Relaxed structures from a DFT study of interstitial Na at the Si core of the Lomer edge dislocation in SiC (F-43m)

They can include metastable forms and reference structures, such as a clean host or a free molecule. Learned potentials proposed many of the starting structures, and made any amorphous part.

The defect in the dipole's cell (C280NaSi280, charge +1), relaxed in r2SCAN:
561
Lattice="15.3561 -15.482 -1.5404 15.3562 15.482 1.5401 0 0 12.3218" pbc="T T T"
Si 15.311 -13.821 0
C 13.915 -12.653 0
C 16.968 -12.726 0
Si 15.748 -9.397 0
Si 18.828 -9.441 0
Si 12.739 -9.322 0
Si 9.73 -9.21 0
C 20.433 -8.353 0
C 14.277 -8.266 -0.001
C 17.314 -8.305 0
C 8.188 -8.198 -0.001
C 11.272 -8.21 -0.001
Si 6.646 -5.173 0.004
Si 9.73 -5.171 0.003
Si 12.74 -5.077 0.002
Si 15.734 -4.989 0
Si 18.823 -4.948 0
Si 21.966 -4.878 0
Si 25.119 -4.877 0
C 8.188 -4.191 0.008
C 5.171 -4.073 0.008
C 11.201 -4.066 0.005
C 14.165 -3.907 0.001
C 17.216 -3.861 0
C 20.34 -3.79 0
C 26.746 -3.79 0
C 23.543 -3.692 0
Si 7.037 -1.042 0.012
Si 9.338 -1.037 0.011
Si 4.171 -0.682 0.002
Si 12.202 -0.676 0.001
Si 1.118 -0.586 0.001
Si 15.254 -0.583 0
Si 18.358 -0.516 0
Si 28.727 -0.517 0
Si 21.552 -0.365 0
Si 25.534 -0.365 0
C 15.064 -14.908 1.54
Si 14.072 -11.565 1.54
Si 17.121 -11.631 1.54
C 18.76 -10.561 1.541
C 15.664 -10.49 1.54
C 12.677 -10.375 1.54
Si 8.189 -7.19 1.54
Si 11.276 -7.193 1.54
Si 14.29 -7.199 1.54
Si 17.326 -7.191 1.539
Si 20.436 -7.202 1.54
Si 23.544 -7.204 1.54
C 6.639 -6.186 1.54
C 9.737 -6.184 1.54
C 12.781 -6.123 1.54
C 15.789 -6.082 1.54
C 18.868 -6.075 1.54
C 21.989 -6.035 1.54
Si 8.188 -3.182 1.54
Si 5.245 -3.025 1.54
Si 11.129 -3.02 1.54
Si 14.044 -2.822 1.54
Si 17.099 -2.759 1.54
Si 20.258 -2.666 1.54
Si 26.828 -2.666 1.54
Si 23.542 -2.537 1.54
C 6.769 -2.057 1.54
C 9.604 -2.053 1.54
C 3.929 -1.763 1.54
C 12.446 -1.758 1.54
C 15.466 -1.67 1.54
C 18.561 -1.612 1.54
C 28.526 -1.612 1.54
C 21.772 -1.48 1.54
C 25.314 -1.48 1.54
Si 6.238 1.439 1.54
Si 10.143 1.44 1.54
Si 3.045 1.597 1.54
Si 13.331 1.6 1.54
Si 16.42 1.662 1.54
Si 19.44 1.757 1.54
Si 27.647 1.757 1.54
Si 22.255 2.085 1.54
Si 24.832 2.084 1.54
C 8.19 2.411 1.54
C 4.781 2.654 1.54
C 11.597 2.657 1.54
C 14.764 2.758 1.54
C 17.816 2.83 1.54
C 20.701 3.048 1.54
C 26.386 3.047 1.54
C 23.544 3.321 1.54
Si 6.624 5.949 1.54
Si 9.755 5.951 1.54
Si 12.904 6.043 1.54
Si 15.983 6.084 1.54
Si 18.993 6.159 1.54
Si 22.002 6.271 1.54
C 8.188 7.112 1.54
C 11.301 7.133 1.54
C 14.418 7.179 1.54
C 17.454 7.215 1.54
C 20.46 7.271 1.539
Si 18.988 10.399 1.544
Si 12.909 10.537 1.541
Si 15.994 10.49 1.542
C 14.515 11.622 1.541
C 17.563 11.57 1.543
Si 15.305 -13.823 3.08
C 13.913 -12.653 3.081
C 16.964 -12.726 3.081
Si 15.746 -9.396 3.08
Si 18.825 -9.435 3.077
Si 12.738 -9.321 3.081
Si 9.73 -9.21 3.081
C 20.433 -8.352 3.08
C 14.276 -8.265 3.081
C 17.312 -8.302 3.079
C 8.188 -8.197 3.081
C 11.271 -8.209 3.081
Si 6.646 -5.174 3.077
Si 9.73 -5.172 3.077
Si 12.741 -5.077 3.078
Si 15.735 -4.99 3.08
Si 18.823 -4.948 3.08
Si 21.967 -4.878 3.08
Si 25.12 -4.877 3.08
C 8.188 -4.191 3.073
C 5.171 -4.073 3.073
C 11.201 -4.066 3.076
C 14.166 -3.907 3.08
C 17.216 -3.861 3.08
C 20.34 -3.791 3.08
C 26.746 -3.79 3.08
C 23.543 -3.692 3.08
Si 7.037 -1.042 3.068
Si 9.338 -1.037 3.069
Si 4.171 -0.682 3.079
Si 12.202 -0.676 3.08
Si 1.118 -0.586 3.08
Si 15.255 -0.583 3.08
Si 18.358 -0.516 3.08
Si 28.727 -0.517 3.08
Si 21.552 -0.365 3.08
Si 25.534 -0.365 3.08
C 5.899 0.375 3.084
C 10.477 0.378 3.083
C 2.796 0.512 3.081
C 13.578 0.516 3.081
C 16.666 0.576 3.08
C 19.763 0.672 3.08
C 27.324 0.672 3.08
C 22.725 1.068 3.08
C 24.361 1.068 3.08
Si 8.191 3.583 3.082
Si 4.908 3.765 3.079
Si 11.471 3.768 3.079
Si 14.611 3.852 3.08
Si 17.659 3.917 3.08
Si 20.61 4.098 3.08
Si 26.478 4.098 3.08
Si 23.544 4.286 3.08
C 6.598 4.783 3.082
C 9.782 4.788 3.081
C 12.974 4.925 3.08
C 16.069 4.993 3.08
C 19.055 5.107 3.08
C 22.014 5.268 3.08
C 25.074 5.269 3.08
Si 11.3 8.287 3.077
Si 14.406 8.292 3.079
Si 17.44 8.28 3.08
Si 20.456 8.287 3.08
C 9.743 9.449 3.08
C 12.866 9.412 3.078
C 15.942 9.398 3.079
C 18.949 9.355 3.08
Si 14.631 12.722 3.081
Si 17.685 12.656 3.081
C 16.265 13.81 3.081
C 15.053 -14.91 4.62
Si 14.067 -11.565 4.621
Si 17.111 -11.629 4.618
C 18.752 -10.552 4.618
C 15.659 -10.487 4.62
C 12.675 -10.374 4.621
Si 8.188 -7.187 4.621
Si 11.274 -7.19 4.621
Si 14.288 -7.197 4.621
Si 17.325 -7.191 4.62
Si 20.436 -7.201 4.62
Si 23.546 -7.203 4.62
C 6.641 -6.179 4.62
C 9.735 -6.178 4.621
C 12.778 -6.118 4.621
C 15.788 -6.082 4.62
C 18.868 -6.075 4.62
C 21.989 -6.035 4.62
Si 8.188 -3.197 4.606
Si 5.231 -3.042 4.608
Si 11.138 -3.03 4.612
Si 14.047 -2.824 4.62
Si 17.101 -2.76 4.62
Si 20.258 -2.667 4.62
Si 26.826 -2.667 4.62
Si 23.542 -2.537 4.62
C 6.758 -2.083 4.585
C 9.608 -2.071 4.592
C 3.917 -1.775 4.613
C 12.447 -1.76 4.62
C 15.468 -1.671 4.62
C 18.562 -1.612 4.62
C 28.523 -1.614 4.62
C 21.773 -1.481 4.621
C 25.313 -1.481 4.62
Si 6.231 1.442 4.62
Si 10.144 1.446 4.62
Si 3.036 1.594 4.619
Si 13.336 1.6 4.62
Si 16.423 1.661 4.62
Si 19.442 1.757 4.621
Si 27.645 1.756 4.621
Si 22.255 2.085 4.621
Si 24.832 2.084 4.621
C 8.198 2.417 4.633
C 4.776 2.653 4.625
C 11.602 2.66 4.623
C 14.768 2.759 4.621
C 17.819 2.83 4.621
C 20.702 3.048 4.621
C 26.385 3.048 4.621
C 23.544 3.322 4.621
Si 6.624 5.95 4.621
Si 9.771 5.968 4.612
Si 12.912 6.052 4.615
Si 15.987 6.086 4.62
Si 18.995 6.16 4.621
Si 22.003 6.271 4.621
C 8.191 7.114 4.62
C 11.31 7.144 4.614
C 14.424 7.183 4.618
C 17.457 7.216 4.621
C 20.461 7.272 4.621
Si 18.988 10.399 4.617
Si 12.909 10.535 4.619
Si 15.994 10.489 4.619
C 14.514 11.621 4.62
C 17.562 11.569 4.618
Si 6.989 -1.115 6.105
Si 9.371 -1.088 6.109
Si 4.892 3.779 6.147
Si 11.499 3.792 6.147
C 9.815 4.824 6.144
Si 15.284 -13.824 6.161
C 13.9 -12.652 6.161
C 16.924 -12.721 6.161
Si 15.745 -9.395 6.161
Si 18.826 -9.435 6.161
Si 12.736 -9.32 6.161
Si 9.729 -9.209 6.161
C 20.432 -8.351 6.161
C 14.275 -8.264 6.161
C 17.311 -8.302 6.161
C 8.188 -8.195 6.161
C 11.27 -8.207 6.161
Si 6.647 -5.169 6.16
Si 9.728 -5.167 6.16
Si 12.737 -5.074 6.161
Si 15.734 -4.99 6.161
Si 18.823 -4.948 6.161
Si 21.967 -4.878 6.161
Si 25.12 -4.878 6.161
C 8.186 -4.178 6.158
C 5.174 -4.065 6.159
C 11.196 -4.058 6.161
C 14.165 -3.907 6.161
C 17.216 -3.861 6.161
C 20.34 -3.791 6.161
C 26.746 -3.791 6.161
C 23.543 -3.692 6.161
Si 4.127 -0.713 6.153
Si 12.215 -0.682 6.162
Si 1.1 -0.594 6.159
Si 15.261 -0.586 6.16
Si 18.361 -0.517 6.161
Si 28.72 -0.519 6.16
Si 21.552 -0.365 6.161
Si 25.532 -0.366 6.161
C 5.86 0.341 6.153
C 10.475 0.382 6.171
C 2.775 0.504 6.159
C 13.586 0.517 6.161
C 16.672 0.575 6.161
C 19.765 0.672 6.161
C 27.319 0.671 6.161
C 22.725 1.068 6.161
C 24.36 1.067 6.161
Si 8.239 3.629 6.155
Si 14.624 3.855 6.159
Si 17.665 3.917 6.161
Si 20.612 4.098 6.161
Si 26.476 4.099 6.161
Si 23.544 4.286 6.161
C 6.599 4.783 6.166
C 12.993 4.939 6.156
C 16.077 4.996 6.16
C 19.058 5.108 6.161
C 22.015 5.269 6.161
C 25.074 5.269 6.161
Si 11.302 8.287 6.159
Si 14.408 8.292 6.159
Si 17.443 8.283 6.16
Si 20.458 8.291 6.161
C 9.744 9.449 6.16
C 12.867 9.411 6.16
C 15.944 9.399 6.16
C 18.953 9.36 6.16
Si 17.675 12.648 6.157
Si 14.626 12.719 6.16
C 16.258 13.806 6.159
C 15.053 -14.91 7.702
Si 14.067 -11.565 7.702
Si 17.111 -11.629 7.704
C 18.752 -10.552 7.704
C 15.658 -10.487 7.702
C 12.674 -10.374 7.702
Si 8.188 -7.186 7.701
Si 11.273 -7.189 7.701
Si 14.288 -7.196 7.702
Si 17.325 -7.191 7.702
Si 20.436 -7.201 7.702
Si 23.546 -7.203 7.702
C 6.641 -6.177 7.701
C 9.734 -6.176 7.701
C 12.777 -6.118 7.701
C 15.787 -6.082 7.701
C 18.867 -6.075 7.701
C 21.989 -6.035 7.701
Si 8.186 -3.187 7.701
Si 5.237 -3.032 7.701
Si 11.127 -3.018 7.701
Si 14.048 -2.825 7.701
Si 17.101 -2.76 7.701
Si 20.259 -2.667 7.701
Si 26.825 -2.668 7.701
Si 23.542 -2.537 7.701
C 6.766 -2.058 7.702
C 9.594 -2.044 7.701
C 3.912 -1.777 7.702
C 12.448 -1.761 7.701
C 15.468 -1.672 7.701
C 18.562 -1.613 7.701
C 28.521 -1.614 7.701
C 21.773 -1.481 7.701
C 25.312 -1.481 7.701
Na 8.14 0.441 7.702
Si 5.882 1.385 7.702
Si 10.321 1.523 7.701
Si 2.959 1.584 7.701
Si 13.381 1.605 7.701
Si 16.437 1.662 7.701
Si 19.446 1.757 7.701
Si 27.638 1.756 7.701
Si 22.256 2.084 7.701
Si 24.83 2.084 7.701
C 8.433 2.604 7.702
C 4.649 2.688 7.702
C 11.709 2.701 7.701
C 14.798 2.763 7.701
C 17.829 2.83 7.701
C 20.705 3.048 7.701
C 26.381 3.048 7.701
C 23.543 3.322 7.701
Si 6.625 5.953 7.701
Si 9.772 5.967 7.701
Si 12.915 6.052 7.701
Si 15.99 6.087 7.701
Si 18.996 6.161 7.701
Si 22.003 6.272 7.701
C 8.192 7.115 7.701
C 11.312 7.143 7.701
C 14.426 7.184 7.701
C 17.459 7.218 7.701
C 20.463 7.274 7.702
Si 18.99 10.402 7.7
Si 12.908 10.535 7.701
Si 15.993 10.488 7.7
C 14.513 11.62 7.701
C 17.561 11.569 7.699
Si 15.306 -13.823 9.242
C 13.913 -12.653 9.241
C 16.964 -12.726 9.241
Si 15.745 -9.395 9.243
Si 18.825 -9.435 9.245
Si 12.737 -9.32 9.242
Si 9.729 -9.209 9.241
C 20.433 -8.352 9.242
C 14.275 -8.264 9.242
C 17.311 -8.302 9.243
C 8.188 -8.196 9.241
C 11.27 -8.208 9.241
Si 6.647 -5.169 9.243
Si 9.728 -5.166 9.243
Si 12.737 -5.074 9.241
Si 15.734 -4.99 9.242
Si 18.823 -4.948 9.242
Si 21.967 -4.878 9.242
Si 25.119 -4.878 9.242
C 8.186 -4.178 9.245
C 5.174 -4.065 9.244
C 11.196 -4.058 9.242
C 14.165 -3.907 9.242
C 17.216 -3.861 9.242
C 20.34 -3.791 9.242
C 26.745 -3.791 9.242
C 23.543 -3.692 9.242
Si 4.127 -0.713 9.25
Si 12.215 -0.681 9.24
Si 1.101 -0.594 9.244
Si 15.261 -0.586 9.242
Si 18.361 -0.517 9.242
Si 28.72 -0.519 9.242
Si 21.552 -0.365 9.241
Si 25.532 -0.366 9.241
C 5.86 0.341 9.249
C 10.475 0.382 9.232
C 2.775 0.504 9.244
C 13.586 0.517 9.241
C 16.672 0.575 9.241
C 19.765 0.672 9.242
C 27.319 0.671 9.241
C 22.725 1.068 9.241
C 24.36 1.067 9.241
Si 8.239 3.63 9.249
Si 14.624 3.855 9.243
Si 17.665 3.918 9.242
Si 20.612 4.099 9.241
Si 26.476 4.099 9.241
Si 23.544 4.286 9.241
C 6.599 4.783 9.237
C 12.993 4.939 9.247
C 16.077 4.997 9.242
C 19.058 5.109 9.242
C 22.015 5.269 9.242
C 25.073 5.269 9.242
Si 11.301 8.287 9.244
Si 14.408 8.292 9.243
Si 17.443 8.284 9.242
Si 20.458 8.292 9.242
C 9.744 9.449 9.242
C 12.867 9.411 9.242
C 15.944 9.4 9.242
C 18.953 9.361 9.242
Si 17.671 12.645 9.242
Si 14.624 12.718 9.242
C 16.255 13.805 9.242
Si 6.989 -1.115 9.298
Si 9.371 -1.088 9.293
Si 4.892 3.779 9.256
Si 11.499 3.792 9.255
C 9.815 4.824 9.259
C 15.064 -14.908 10.782
Si 14.072 -11.565 10.782
Si 17.121 -11.631 10.782
C 18.76 -10.561 10.781
C 15.664 -10.49 10.781
C 12.677 -10.375 10.781
Si 8.188 -7.187 10.782
Si 11.274 -7.19 10.782
Si 14.288 -7.197 10.782
Si 17.326 -7.191 10.783
Si 20.436 -7.202 10.782
Si 23.544 -7.204 10.782
C 6.64 -6.179 10.782
C 9.735 -6.178 10.782
C 12.778 -6.118 10.781
C 15.788 -6.082 10.782
C 18.868 -6.075 10.782
C 21.989 -6.034 10.782
Si 8.188 -3.197 10.797
Si 5.231 -3.041 10.795
Si 11.138 -3.03 10.79
Si 14.047 -2.824 10.782
Si 17.101 -2.76 10.782
Si 20.258 -2.667 10.782
Si 26.826 -2.667 10.782
Si 23.542 -2.537 10.782
C 6.758 -2.083 10.818
C 9.608 -2.071 10.81
C 3.917 -1.775 10.79
C 12.447 -1.76 10.782
C 15.468 -1.671 10.782
C 18.562 -1.612 10.782
C 28.523 -1.613 10.782
C 21.772 -1.481 10.782
C 25.313 -1.481 10.782
Si 6.231 1.443 10.783
Si 10.144 1.446 10.783
Si 3.036 1.594 10.784
Si 13.336 1.6 10.783
Si 16.423 1.661 10.782
Si 19.442 1.757 10.782
Si 27.645 1.756 10.781
Si 22.255 2.084 10.782
Si 24.831 2.084 10.781
C 8.198 2.418 10.77
C 4.776 2.654 10.778
C 11.602 2.661 10.779
C 14.768 2.759 10.781
C 17.818 2.83 10.781
C 20.702 3.048 10.781
C 26.385 3.047 10.781
C 23.544 3.321 10.781
Si 6.624 5.95 10.782
Si 9.771 5.968 10.79
Si 12.913 6.052 10.787
Si 15.988 6.087 10.783
Si 18.995 6.161 10.782
Si 22.003 6.272 10.782
C 8.191 7.114 10.783
C 11.31 7.144 10.789
C 14.424 7.184 10.785
C 17.457 7.218 10.782
C 20.462 7.274 10.782
Si 18.99 10.402 10.783
Si 12.908 10.535 10.783
Si 15.993 10.489 10.783
C 14.513 11.62 10.783
C 17.561 11.569 10.784
C 5.899 0.375 12.319
C 10.477 0.378 12.32
C 2.796 0.512 12.322
C 13.578 0.516 12.322
C 16.666 0.576 12.322
C 19.763 0.672 12.322
C 27.324 0.672 12.322
C 22.725 1.068 12.322
C 24.361 1.068 12.322
Si 8.191 3.584 12.321
Si 4.908 3.765 12.324
Si 11.471 3.768 12.323
Si 14.611 3.852 12.322
Si 17.659 3.917 12.322
Si 20.61 4.098 12.322
Si 26.478 4.098 12.321
Si 23.544 4.285 12.322
C 6.598 4.783 12.321
C 9.782 4.789 12.322
C 12.974 4.925 12.322
C 16.069 4.993 12.322
C 19.055 5.107 12.321
C 22.014 5.268 12.321
C 25.074 5.268 12.321
Si 11.3 8.287 12.326
Si 14.406 8.292 12.324
Si 17.442 8.283 12.323
Si 20.457 8.291 12.322
C 9.743 9.449 12.323
C 12.866 9.412 12.325
C 15.943 9.399 12.324
C 18.952 9.36 12.323
Si 17.675 12.648 12.326
Si 14.626 12.72 12.323
C 16.258 13.806 12.324
